GaB3P2Sb2 (space group Cmm2); GGA-PBEsol; G_H 72.76 GPa; Hill-averaged Young's modulus 177.9 GPa; ν_VRH 0.222; Vickers hardness (empirical model) 10.99 GPa; longitudinal acoustic velocity (polycrystalline average) 6.326 km/s; polycrystalline shear wave velocity 3.780 km/s
ScZrGa (space group I4mm), at the lattice parameters of ScZrAl; GGA-PBEsol; ⟨d_NN⟩ 2.934 Å; average distance from the Ga site to its 12 nearest neighbors 3.006 Å